* GeCl4 + SiF2 → GeCl3SiClF2 (insertion, gas phase): ωB97M-V//ωB97X-D3(BJ) (remark: this method missed its lab check on activation energies) activation enthalpy at 298 K (from separated reactants, singlet path) 55.8 kJ/mol
* Pb (Fm-3m), r2SCAN structure: r2SCAN + spin-orbit coupling product ρλ of resistivity and mean free path (constant mean free path) 8.61 ×10⁻¹⁶ Ω m²
* a-In–Ga–Zn–O with cation ratio In:Ga:Zn = 1:1:4, O atom (neighbours Ga at 1.87 Å (which has 4 O), Zn at 1.92 Å (4 O), Zn at 2.05 Å (4 O), In at 2.27 Å (6 O); 3.22 Å from the defect) at interstitial H (charge -1; as H on metal; nearest metals Ga at 1.5 Å, In at 2.3 Å, Zn at 2.5 Å, Zn at 2.5 Å and Zn at 3.1 Å): HSE06 on r2SCAN geometries (remark: such values missed their lab check; a learned potential made the glass; usually not the lowest form at this charge; includes a lasting rearrangement of the glass) quadrupole coupling C_Q of ¹⁷O 2.29 MHz, field-gradient asymmetry η 0.52
* the gas-phase dissociative ionization e⁻ + Hf(NH2)(NMe2) → Hf(NMe2) + NH2⁺ + 2 e⁻: CCSD(T)//ωB97X-D3(BJ) (remark: not checked against measurements) thermochemical threshold energy at 0 K 15.60 eV
* the gas-phase ion-pair formation e⁻ + ZrOCl → ZrCl⁺ + O⁻ + e⁻: r2SCAN-D4//ωB97X-D3(BJ) (remark: not checked against measurements) thermochemical threshold energy at 0 K 13.00 eV
* amorphous InGaZnO4 of low density (5.24 g/cm³), O atom (bonded to 1 In, 1 Ga and 1 Zn at 1.81 to 2.09 Å), defect-free, quenched sample 5: r2SCAN (remark: such values missed their lab check; a learned potential made the glass) quadrupole coupling C_Q of ¹⁷O 4.21 MHz, field-gradient asymmetry η 0.77
* In_Sn point defect in unsupported puckered 2D SnSe: dielectric-dependent range-separated hybrid r2SCAN most stable charge with Fermi level in mid gap -1 e, highest stable charge 1 e, lowest stable charge -1 e
* NH3(a) + O(a) → NH2(a) + OH(a) on NbSi2(10-12) (Si-terminated): rev-vdW-DF2 (remark: this method missed its lab check; the surface itself rearranges; the barrier may be too low, as DFT didn't follow the whole path) activation barrier from the separately adsorbed reactants 0.68 eV
* surface-bound CH3C(CH2)NCHC on silicon-terminated NiSi2(111): r2SCAN+rVV10//rev-vdW-DF2 (remark: the same calculation in rev-vdW-DF2 missed its lab check) formation energy (against CH4(g), NH3(g) and H2(g)) 6.79 eV
* vacancy-compensated Fe-doped ZrO2 in the antipolar Pbca structure, 6.25% Fe on cation sites, 1.56% V_O on O sites, σ = 0, single SQS configuration, Zr30Fe2O63: HSE06 on r2SCAN+rVV10 geometries (remark: not checked against measurements) energy relative to the polar Pca21 phase 1.2 meV per formula unit
* Pca2₁ Hf0.5Zr0.5O2 with 6.25% La on cation sites, compensated by vacancies on 1.56% of O sites, (001) film, -2% biaxial strain, Hf15Zr15La2O63 SQS cell, homogeneous polarization switching via the tetragonal phase: HSE06 on r2SCAN+rVV10 geometries (remark: not checked against measurements; the tetragonal structure is distorted) switching barrier 54.5 meV per formula unit
* gaseous disilazane: r2SCAN-D4//ωB97X-D3(BJ) adiabatic ionization energy 9.01 eV